Computed values

At the DFT (r2SCAN) level, the (011) CeGe7O16 surface [P1, triclinic] shows a surface energy of 0.68 J m⁻².
At the DFT (r2SCAN) level, Ti5C4N [C2/m, monoclinic] shows an atomic volume of 10.0 Å3/atom.
According to DFT (r2SCAN), trisodium antimonate (Na3SbO4) [P2/c, monoclinic] has a magnetization M of 0.00 μ_B/atom.
At the r2SCAN+rVV10 level, RbKCuVSe4 [C2/c, monoclinic] shows a bulk modulus of 23 GPa.